formula  space group  functional  remark  result
monoclinic SrIr<sub>2</sub>O<sub>6</sub>  C2/m  DFT-r2SCAN  -  formation enthalpy -1.40 eV/atom
orthorhombic Ba<sub>8</sub>Sr<sub>2</sub>Mg<sub>2</sub>Ga<sub>2</sub>OsTa<sub>2</sub>W<sub>3</sub>O<sub>30</sub>  Immm  r2SCAN+U  without LO-TO splitting  highest-frequency Γ mode without LO–TO splitting 821 cm^-1